Simulation summary

wurtzite AlN, Ge<sub>Al</sub>–O<sub>N</sub> pair, charge -2, atom: O with 3 Al at 1.78 to 1.80 Å, part of the defect by HSE06 ΔSCF on r2SCAN geometries (remark: such values missed their lab check) => O 1s BE shift referenced to the oxygen-on-nitrogen defect with charge +1 -3.07 eV
a-InGaZnO (In:Ga:Zn = 2:1:3), hydroxyl's O at an O vacancy holding two H (charge +2) by HSE06 ΔSCF on r2SCAN geometries (remark: a learned potential made the glass; without the cell's charged background, about 0.2 eV higher per unit of positive charge; some sites include a lasting rearrangement of the glass) => mean O 1s core-level binding-energy shift over 7 sites (relative to the O mean in the defect-free film) 1.55 eV, XPS binding-energy shift of O 1s from the oxygen average in the defect-free film (lowest value among 7 sites) 1.11 eV, shift in O 1s core-electron binding energy (ΔCEBE) from the O average of the film without defects, maximum of 7 sites 2.03 eV
low-density a-InGaZnO<sub>4</sub> (ρ = 5.24 g/cm³), O atom (of a hydroxyl; neighbours Ga at 1.88 Å (which has 4 O), In at 2.18 Å (6 O); H at 0.969 Å; 0.97 Å from the defect) at interstitial H (charge +1; as a hydroxyl; nearest metals Ga at 2.4 Å, In at 2.6 Å, Zn at 2.7 Å, Ga at 2.9 Å and Zn at 3.4 Å) by r2SCAN ΔSCF (remark: a learned potential made the glass; without the cell's charged background, about 0.2 eV higher per unit of positive charge) => O 1s chemical shift in binding energy, referenced to the average of all O sites in the defect-free film 2.11 eV
amorphous Ga-Zn-O with Ga:Zn = 5:1, O atom (neighbours Ga at 1.89 Å (which has 4 O), Ga at 1.93 Å (4 O), Ga at 1.94 Å (4 O); 2.22 Å from the defect) at an O vacancy (charge +2; the missing O was bonded to 3 Ga; nearest metals Ga at 2.2 Å, Ga at 2.3 Å, Ga at 2.4 Å, Ga at 2.9 Å and Ga at 3.3 Å) by LAK ΔSCF on r2SCAN geometries (remark: not checked against measurements; a learned potential made the glass; without the cell's charged background, about 0.2 eV higher per unit of positive charge) => O 1s chemical shift in binding energy, referenced to the average of all O sites in the defect-free film 1.10 eV
(101) face of alpha-cristobalite SiO<sub>2</sub> carrying 4.9 hydroxyls per square nanometre as single silanols, O atom (in C8H21HfN2O2; bonded to C and Hf) of the adsorbed product of the step O-Hf(NEtMe)3* + glycol → O-Hf(NEtMe)2(OCH2CH2OH)* + HNEtMe (earlier: Hf(NEtMe)4 binds at O-H and loses NEtMe as HNEtMe), coverage = 0.61/nm2 by r2SCAN ΔSCF on r2SCAN+rVV10 geometries (remark: not checked against measurements; the product may have lower forms) => core-level O 1s binding-energy shift (relative to O bonded to H and C in gaseous glycol, a mean over 2 such atoms) -1.94 eV, initial-state part of the O 1s shift (relative to O bonded to H and C in gaseous glycol, a mean over 2 such atoms) 0.11 eV, final-state (screening) part of the O 1s shift (relative to O bonded to H and C in gaseous glycol, a mean over 2 such atoms) -2.05 eV
am-Ga<sub>2</sub>O<sub>3</sub>, O atom (neighbours Ga at 1.80 Å (which has 4 O), Ga at 1.83 Å (4 O); 2.9 Å from the defect) at an O vacancy holding two H (charge 0; as two H on metals; the missing O was bonded to 3 Ga; nearest metals Ga at 1.7 Å, Ga at 2.1 Å, Ga at 2.9 Å, Ga at 3.2 Å and Ga at 3.5 Å) by r2SCAN ΔSCF (remark: not checked against measurements; a learned potential made the glass) => O 1s chemical shift in binding energy, referenced to the average of all O sites in the defect-free film -0.90 eV
orthorhombic Hf<sub>0.5</sub>Zr<sub>0.5</sub>O<sub>2</sub> MIM structure with W(001) electrodes, O atom (bonded to 1 Hf at 1.98 Å and 1 Zr at 1.99 Å with an angle of 153°; 2.8 Å from the defect's centre; 4.2 Å into the orthorhombic Hf0.5Zr0.5O2 from the electrode's outer plane that the polarization points away from) at N on O's site (1.8 Å into the orthorhombic Hf0.5Zr0.5O2 from the electrode's outer plane that the polarization points away from) in a stack by PBEsol ΔSCF on r2SCAN geometries (remark: atoms' shifts narrowly missed their lab check; one small model of the interface; the shift's zero is unsure by a few tenths of an eV) => O 1s core-level binding energy shift, referenced to the mean line 3 to 5.5 Å from the metal in orthorhombic Hf<sub>0.5</sub>Zr<sub>0.5</sub>O<sub>2</sub> without the defect -0.93 eV, initial-state part of the O 1s shift (relative to the mean line 3 to 5.5 Å from the metal in the orthorhombic Hf0.5Zr0.5O2 without the defect) -0.67 eV, final-state (screening) part of the O 1s shift (relative to the mean line 3 to 5.5 Å from the metal in the orthorhombic Hf0.5Zr0.5O2 without the defect) -0.26 eV
HfO<sub>2</sub>(-111) (monoclinic, hydroxylated, 2.3 terminal OH + 2.3 bridging OH + 2.3 H<sub>2</sub>O per nm²), O atom (bonded to Ru, and to Hf of the surface) of intact adsorbed RuO4, coverage = 0.76/nm2 by r2SCAN ΔSCF on r2SCAN+rVV10 geometries (remark: not checked against measurements; a bond of the surface opens; less sure, as electrons probably drifted into a level that the hole pulls down) => O 1s binding energy shift relative to O bonded to Ru in gas-phase RuO<sub>4</sub> -4.12 eV, core-hole screening part of the O 1s CLS relative to O bonded to Ru in an isolated RuO<sub>4</sub> molecule -2.14 eV
HfO2/SiO2 on Si0.75Ge0.25(001) strained to Si, O atom (bonded to 2 Si at 1.62 to 1.66 Å with an angle of 137°; 3.0 Å from the defect's centre; 0.8 Å into the amorphous SiO2 from the Si0.75Ge0.25/SiO2 interface at the channel's lower face) at a Si dangling bond (backed by two Ge and one O) with added OH (charge 0; 0.4 Å into the amorphous SiO2 from the Si0.75Ge0.25/SiO2 interface at the channel's lower face) in a stack by PBEsol ΔSCF on HSE06 geometries (remark: atoms' shifts narrowly missed their lab check; one small model of the interface; the alloy is an ordered stand-in) => E<sub>B</sub>(O 1s) − mean E<sub>B</sub>(O 1s, interior of defect-free a-SiO<sub>2</sub> on the upper channel face) -0.48 eV, initial-state component of the O 1s BE shift with respect to the mean line in the undefected amorphous SiO<sub>2</sub> on the channel's upper face 0.20 eV, final-state (screening) part of the O 1s shift relative to the mean line inside the amorphous SiO<sub>2</sub> on the channel's upper face without the defect -0.68 eV
amorphous Ga-Zn-O with Ga:Zn = 2:1, O atom (neighbours Ga at 1.85 Å (which has 4 O), Ga at 1.93 Å (3 O), Zn at 2.08 Å (4 O); 3.7 Å from the defect) at an O vacancy holding one H (charge -1; as H on metal; the missing O was bonded to 2 Ga and 1 Zn; nearest metals Ga at 1.8 Å, Ga at 1.9 Å, Ga at 3.1 Å, Ga at 3.1 Å and Zn at 3.3 Å) by LAK ΔSCF on r2SCAN geometries (remark: not checked against measurements; a learned potential made the glass; metals trap two of the electrons; without the cell's charged background, about 0.2 eV higher per unit of positive charge) => O 1s chemical shift in binding energy, referenced to the average of all O sites in the defect-free film 0.05 eV
m-ZrO<sub>2</sub>, Sc<sub>Zr</sub>–Ti<sub>Zr</sub> pair, charge -1, atom: O with 1 Ti at 1.83 Å, 1 Sc at 2.16 Å and 1 Zr at 2.19 Å, 1.8 Å from the defect by r2SCAN ΔSCF (remark: such values missed their lab check) => O 1s core-level shift relative to the same site in the perfect crystal -0.15 eV, O 1s BE shift referenced to the mean over O sites in the pristine host -0.38 eV, O 1s initial-state CLS vs. the equivalent site in defect-free bulk 0.10 eV, final-state relaxation contribution to the O 1s BE shift from the perfect-lattice value at the same site -0.25 eV
amorphous Ga-Zn-O with Ga:Zn = 1:1, O atom (neighbours Ga at 1.87 Å (which has 4 O), Ga at 1.88 Å (4 O), Ga at 2.03 Å (3 O); 2.61 Å from the defect) at an O vacancy holding one H (charge -1; as H on metal; the missing O was bonded to 2 Ga and 1 Zn; nearest metals Ga at 1.7 Å, Ga at 2.0 Å, Zn at 2.2 Å, Ga at 3.6 Å and Ga at 3.6 Å) by r2SCAN ΔSCF (remark: not checked against measurements; a learned potential made the glass; metals trap two of the electrons; without the cell's charged background, about 0.2 eV higher per unit of positive charge) => O 1s chemical shift in binding energy, referenced to the average of all O sites in the defect-free film -0.13 eV
SiO<sub>2</sub>/Si(001) (biaxial strain: 1.5%, compressive), O atom (bonded to 2 Si at 1.65 to 1.68 Å with an angle of 137°; 2.9 Å from the defect's centre; 0.5 Å into the Si from the interface) at a Si vacancy (charge 0; 2.1 Å into the Si from the interface) in a stack by PBEsol ΔSCF on HSE06 geometries (remark: atoms' shifts narrowly missed their lab check; one small model of the interface; includes this model's interface dipole) => O 1s core-level shift with respect to the mean binding energy in the interior of a-SiO<sub>2</sub> without the defect -1.66 eV, O 1s core-level shift in the initial-state approximation, relative to the average for atoms inside the amorphous SiO<sub>2</sub> in the absence of the defect -0.04 eV, screening contribution to the O 1s binding-energy shift with respect to the average inside the a-SiO<sub>2</sub> without the defect -1.62 eV
amorphous Al2O3 on amorphous InGa3Zn2O8, O atom (bonded to 3 Ga at 1.89 to 2.09 Å and 1 In at 2.41 Å; 2.3 Å from the defect's centre; 6.5 Å into the amorphous InGa3Zn2O8 from the interface) at an O vacancy (charge 0; 6.5 Å into the amorphous InGa3Zn2O8 from the interface) in a stack by r2SCAN ΔSCF on HSE06 geometries (remark: atoms' shifts narrowly missed their lab check; one small model of the interface) => ΔE<sub>B</sub>(O 1s) relative to the same atom in the defect-free system -0.20 eV
a-InGaZnO (In:Ga:Zn = 3:1:1), O atom (of a hydroxyl; neighbours In at 2.17 Å (which has 6 O), In at 2.23 Å (5 O); H at 0.986 Å; 0.99 Å from the defect) at interstitial H (charge -1; as a hydroxyl; nearest metals In at 2.7 Å, In at 2.7 Å, In at 2.7 Å, In at 2.8 Å and Ga at 3.1 Å) by LAK ΔSCF on r2SCAN geometries (remark: a learned potential made the glass; metals trap two of the electrons, and in HSE06 such forms are almost never as stable as charge +1; includes a lasting rearrangement of the glass; without the cell's charged background, about 0.2 eV higher per unit of positive charge) => O 1s chemical shift in binding energy, referenced to the average of all O sites in the defect-free film 0.92 eV
a-InGaZnO (In:Ga:Zn = 4:2:3), O atom (of those within 4 Å) whose 1s level changes most at an O vacancy (charge 0) by LAK ΔSCF on r2SCAN geometries (remark: not checked against measurements; a learned potential made the glass; some sites may ionize in a larger cell; some sites include a lasting rearrangement of the glass) => ΔE<sub>B</sub>(O 1s) relative to the O average in the defect-free film (mean of the 4 sites coordinated to 1 In, 1 Ga and 1 Zn) -0.47 eV
amorphous In-Ga-O with In:Ga = 2:1, O atom (neighbours In at 2.09 Å (which has 5 O), In at 2.12 Å (5 O), Ga at 2.16 Å (5 O), In at 2.21 Å (5 O); 2.86 Å from the defect) at interstitial H (charge -1; as H on metal; nearest metals In at 2.0 Å, In at 2.0 Å, Ga at 3.0 Å, Ga at 3.2 Å and In at 3.5 Å) by r2SCAN ΔSCF (remark: not checked against measurements; a learned potential made the glass; usually not the lowest form at this charge; includes a lasting rearrangement of the glass; without the cell's charged background, about 0.2 eV higher per unit of positive charge) => O 1s chemical shift in binding energy, referenced to the average of all O sites in the defect-free film 0.26 eV
Ru(0001)/a-SiO<sub>2</sub>/Ru(0001) (+1.1 O/nm²), O atom (bonded to 1 Si at 1.62 Å and 1 Ru at 1.98 Å with an angle of 117°; 3.2 Å from the defect's centre; 1.9 Å into the amorphous SiO2 from the electrode's outer plane) at Si on Ru's site (in the electrode's outer plane) in a stack by r2SCAN ΔSCF (remark: atoms' shifts narrowly missed their lab check; one small model of the interface; the shift's zero is unsure by a few tenths of an eV) => O 1s core-level shift relative to the mean binding energy 3 to 5.5 Å from the metal in defect-free amorphous SiO<sub>2</sub> -2.82 eV
a-HfO<sub>2</sub>/a-SiO<sub>2</sub> stack, O atom (bonded to 4 Hf at 2.03 to 2.69 Å; 4.5 Å from the defect's centre; 5.3 Å into the amorphous HfO2 from the interface) at interstitial H (charge -1; 2.9 Å into the amorphous HfO2 from the interface) in a stack by r2SCAN ΔSCF on HSE06 geometries (remark: atoms' shifts narrowly missed their lab check; one small model of the interface; includes a wider rearrangement of the stack) => O 1s core-level shift with respect to the mean binding energy in the interior of a-HfO<sub>2</sub> without the defect -0.72 eV
clean Pt(111) surface, O atom (in C12H9Co2O6; bonded to C; O-C 1.14 Å; one of 2 alike) of reacted dicobalt hexacarbonyl tert-butylacetylene (split into C12H9Co2O6 (on Pt) and H (on Pt)), coverage = 0.94/nm2 by PBEsol ΔSCF on r2SCAN+rVV10 geometries (remark: not checked against measurements; other products may be lower; a charge-transfer final state, so the main line may lie higher) => ΔE<sub>B</sub>(O 1s) + Φ(adsorbate-free surface), relative to gaseous Co2(CO)6(HC≡CtBu), O bonded to C -1.19 eV
a-Al<sub>2</sub>O<sub>3</sub>/a-SiO<sub>2</sub> stack, O atom (bonded to 3 Al at 1.74 to 1.95 Å; 2.7 Å from the defect's centre; 3.2 Å into the amorphous Al2O3 from the interface) at an O vacancy with added 2 H (charge 0; 0.8 Å into the amorphous Al2O3 from the interface) in a stack by PBEsol ΔSCF on HSE06 geometries (remark: atoms' shifts narrowly missed their lab check; one small model of the interface) => O 1s core-level shift with respect to the mean binding energy in the interior of a-Al<sub>2</sub>O<sub>3</sub> without the defect 0.16 eV, O 1s core-level shift in the initial-state approximation, relative to the average for atoms inside the amorphous Al<sub>2</sub>O<sub>3</sub> in the absence of the defect 0.29 eV, screening contribution to the O 1s binding-energy shift with respect to the average inside the a-Al<sub>2</sub>O<sub>3</sub> without the defect -0.13 eV
SiO<sub>2</sub>/GaN stack with interfaces on the polar GaN faces, added O atom (bonded to 3 Ga at 1.92 to 1.95 Å; 1.4 Å into the GaN from the interface at the Ga face (0001) of GaN) at an N vacancy with added O (charge -1; 1.4 Å into the GaN from the interface at the Ga face (0001) of GaN) in a stack by PBEsol ΔSCF on HSE06 geometries (remark: atoms' shifts narrowly missed their lab check; one small model of the interface; includes this model's interface dipole) => O 1s core-level shift with respect to the mean binding energy in the interior of a-SiO<sub>2</sub> without the defect -1.00 eV, O 1s core-level shift in the initial-state approximation, relative to the average for atoms inside the amorphous SiO<sub>2</sub> in the absence of the defect 0.93 eV, screening contribution to the O 1s binding-energy shift with respect to the average inside the a-SiO<sub>2</sub> without the defect -1.93 eV
clean Ta(110) surface, O atom (bonded to C, and to 3 Ta of the surface) of intact adsorbed HCOOH, coverage = 0.81/nm2 by RPBE ΔSCF on r2SCAN+rVV10 geometries (remark: not checked against measurements) => O 1s binding energy shift relative to O bonded to C in gas-phase HCOOH (work function of the adsorbate-free surface added) -1.95 eV
Si<sub>4</sub>O<sub>5</sub>N<sub>2</sub> film on the Si(001) substrate, O atom (bonded to 2 Si at 1.68 Å with an angle of 145°; 3.7 Å from the defect's centre; 2.7 Å into the amorphous Si4O5N2 from the other interface) at interstitial H (charge +1; 4.9 Å into the amorphous Si4O5N2 from the interface) in a stack by PBEsol ΔSCF on HSE06 geometries (remark: atoms' shifts narrowly missed their lab check; one small model of the interface) => O 1s core-level shift with respect to the mean binding energy in the interior of a-Si<sub>4</sub>O<sub>5</sub>N<sub>2</sub> without the defect 0.57 eV, O 1s core-level shift in the initial-state approximation, relative to the average for atoms inside the amorphous Si<sub>4</sub>O<sub>5</sub>N<sub>2</sub> in the absence of the defect 0.93 eV, screening contribution to the O 1s binding-energy shift with respect to the average inside the a-Si<sub>4</sub>O<sub>5</sub>N<sub>2</sub> without the defect -0.36 eV